{"formula": "reduced-density amorphous InGaZnO4 (ρ = 5.24 g cm⁻³)", "case": "O atom (neighbours Ga at 1.83 Å (which has 5 O), Zn at 1.92 Å (4 O), In at 2.08 Å (3 O); 4.94 Å from the defect) at an O vacancy holding one H (charge 0; as H on metal; the missing O was bonded to 2 Ga and 1 Zn; nearest metals Zn at 1.8 Å, Ga at 2.0 Å, Ga at 2.8 Å, Ga at 3.7 Å and Ga at 4.0 Å)", "xc": "LAK on r²SCAN geometries", "remark": "not checked against measurements; a learned potential made the glass; this form is never the stable one in HSE06", "A_iso(¹⁷O) [MHz]": -72.0, "¹⁷O hyperfine coupling Axx (smallest-magnitude principal value) [MHz]": -60.0, "principal ¹⁷O HFCC (middle in magnitude) [MHz]": -61.0, "principal ¹⁷O hyperfine coupling constant of largest magnitude [MHz]": -96.0}